Calculated properties

ZrAu3 [Pmmn], (100) slab, 7.2 Å thick film / HSE06 hybrid DFT / DOS near EF (about ±0.2 eV): 0.724 states/eV per atom
Zr2Sn [P6_3/mmc], (10-10) slab, 8.7 Å thick film / r2SCAN+D3(BJ)-ATM / DOS near EF (about ±0.2 eV): 0.844 states/eV per atom
TaRh2 [Cmmm], (100) slab, 7.8 Å thick film / BEEF-vdW / DOS near EF (about ±0.2 eV): 0.862 states/eV per atom
Co5Pd3 [R3m] / r2SCAN meta-GGA / DOS near EF (about ±0.2 eV): 0.818 states/eV per atom / spin polarization near EF: -65.12 % / highest spin moment of any atom: 2.154 μ_B